Computed values

KAgO [No. 129] / LDA / lowest zone-centre optic mode frequency (negative when imaginary): -124.6 cm-1
InNiVBr$_6$ [No. 149] / r²SCAN (remark: not the ground state) / lowest zone-centre optic mode frequency (negative when imaginary): 46.58 cm-1
SrPbSO$_6$ [No. 149] / HSE / lowest zone-centre optic mode frequency (negative when imaginary): 84.20 cm-1
In4PAsSb2 [R3m], at 2 GPa / GGA-PBEsol / lowest zone-centre optic mode frequency (negative when imaginary): 24.89 cm-1
Hf3Si2 [P4/mbm], -1% biaxial strain in the (001) plane / r²SCAN / lowest zone-centre optic mode frequency (negative when imaginary): 101.3 cm-1
HgZn$_5$Se$_6$ [No. 156] / Stillinger-Weber (force field) / lowest zone-centre optic mode frequency (negative when imaginary): 29.62 cm-1
In$_4$AlP$_5$ [No. 82] / GGA-PBEsol / lowest zone-centre optic mode frequency (negative when imaginary): 75.14 cm-1
Pb₂HgSnTe₄ [No. 160] / PET-MAD-S 1.6 (machine-learned potential) / lowest zone-centre optic mode frequency (negative when imaginary): 32.55 cm-1
Li$_6$AsBi [No. 187] / GGA-PBEsol / lowest zone-centre optic mode frequency (negative when imaginary): 59.63 cm-1
Hf$_2$Zr$_2$CN$_3$ [No. 164] / SevenNet-0 (machine-learned potential) / lowest zone-centre optic mode frequency (negative when imaginary): 81.30 cm-1
Sc2SiGeSe6 [R3], -3% biaxial strain in the (0001) plane / rVV10 / lowest zone-centre optic mode frequency (negative when imaginary): 78.63 cm-1
Ta2WCN2 [Cm] / PET-MAD-S 1.6 (machine-learned potential) / lowest zone-centre optic mode frequency (negative when imaginary): 151.6 cm-1
GaAl$_4$P$_5$ [No. 82], -0.5% biaxial strain in the (110) plane / r²SCAN / lowest zone-centre optic mode frequency (negative when imaginary): 142.1 cm-1 / relative permittivity ε$_r$ (electronic contribution, averaged over directions): 7.694 / n$_{avg}$ (long-wavelength limit, mean over directions): 2.774
AgGaGeSe4 [I-4] / GGA-PBEsol / lowest zone-centre optic mode frequency (negative when imaginary): 51.10 cm-1
MgZn4SeTe4 [R3m], at 4 GPa / GGA-PBEsol / lowest zone-centre optic mode frequency (negative when imaginary): 19.74 cm-1
CdZnSnSe$_4$ [No. 82], +2% biaxial strain in the (001) plane / r²SCAN / lowest zone-centre optic mode frequency (negative when imaginary): 58.75 cm-1